First-principles data

SnS2, neutral S vacancy in a sheet, 36-atom cell | DFT-PBE | calculated largest E_g near the Fermi energy 0.705 eV | calculated energy of the lowest unoccupied state relative to the highest occupied state 0.705 eV